Calculated properties

1. 4-atom Mg nanocluster on ML h-BN, no reaction with the surface: RPA@PBEsol//r2SCAN+rVV10 (remark: a larger cell may hold a lower, longer shape; not checked against measurements; its convergence wasn't tested) energy difference between heaped or upright and flat-lying structures (former minus latter) -0.49 eV
2. Fe_3/β-Si3N4(10-10), NH2 density 4.5 nm⁻², NH density 4.5 nm⁻², no reaction with the surface: PBEsol (remark: the same calculation in r2SCAN+rVV10 missed its lab check; may include a change of the surface itself; an atom lies within the surface; rests on an intact structure that is metastable against reacting with the surface; the flat form isn't level) energy difference between heaped or upright and flat-lying structures (former minus latter) 0.21 eV